{"compound": "Heusler InAu2Pr", "method": "r2SCAN", "shear modulus [GPa]": 16.7, "Young's modulus (Y) [GPa]": 47.2, "negative ratio of transverse to axial strain": 0.41, "D_calc [g/cm3]": 11.9, "modulus of hydrostatic compression [GPa]": 90.2, "AU": 0.00}
{"compound": "ZnIrNiTi", "space_group": "I-4m2", "method": "r2SCAN", "shear modulus [GPa]": 79.7, "Young's modulus (Y) [GPa]": 212, "negative ratio of transverse to axial strain": 0.33, "D_calc [g/cm3]": 11.4, "modulus of hydrostatic compression [GPa]": 209, "AU": 1.5}
{"compound": "Ir5Ru", "space_group": "Cmmm", "method": "r2SCAN", "shear modulus [GPa]": 245, "Young's modulus (Y) [GPa]": 604, "negative ratio of transverse to axial strain": 0.23, "D_calc [g/cm3]": 20.9, "modulus of hydrostatic compression [GPa]": 374, "AU": 0.19}
{"compound": "Al5Pt3Er", "space_group": "Pnma", "method": "r2SCAN", "shear modulus [GPa]": 46.8, "Young's modulus (Y) [GPa]": 127, "negative ratio of transverse to axial strain": 0.35, "D_calc [g/cm3]": 9.71, "modulus of hydrostatic compression [GPa]": 144, "AU": 0.45}